Calculated properties

Q: What does PBEsol on HSE06 geometries give for Mn on Ga's site next to a vacancy of N in wurtzite GaN (P63mc) (charge +2, spin 3/2, about Cs symmetry, nucleus: Ga with 4 N at 1.93 to 1.99 Å, 3.17 Å from the atom with the most spin, mean of 2 alike) (remark: may be spin-contaminated)?
A: The ⁶⁹Ga quadrupolar coupling constant CQ is 11.5 MHz and the Voronoi atomic spin population ρ is 0.011 electrons.